Calculated properties

LAK predicts that Al5InP4As2 (Cm) (remark: doubtful: it includes the strain energy of another functional's geometry) has a mixing energy relative to In₃P₂As and Al₃P₂As in the Cm structure of 19.08 meV/atom.